Simulation summary

Cs$_4$SbCl (P4/mmm, tetragonal) by HSE06 => calculated band gap 0.62 eV
Fe$_2$S$_3$ (C2/m, monoclinic) by r2SCAN => density 3.75 g/cm³, energy above competing phases 76 meV/atom, cohesive energy 4.10 eV/atom, states at Fermi level 0.06 per eV per atom [experimental value: Fe2S3 (cubic): density = 4.246 g/cm³]
TiH (Fm-3m, cubic) by r2SCAN => density 4.07 g/cm³, energy above competing phases 59 meV/atom, cohesive energy 3.87 eV/atom, states at Fermi level 0.78 per eV per atom
CaSc$_2$HfO$_6$ (R3, rhombohedral) by r2SCAN => density 5.40 g/cm³
Ruddlesden-Popper Sr$_3$Fe$_2$O$_6$ (I4/mmm, tetragonal) by r²SCAN+U+rVV10 => density 5.19 g/cm³, energy above competing phases -23 meV/atom
Na2CdSe2 (P-4m2) by r²SCAN+rVV10 => net magnetic moment 0.00 μB per atom
RbFeCl3 (C2/c, no. 15) by r²SCAN+U => density 3.13 g/cm³, energy above competing phases -18 meV/atom
Rb$_2$CoMn$_2$S$_4$ (C222, orthorhombic) by r2SCAN => bipolar splitting 0.00 eV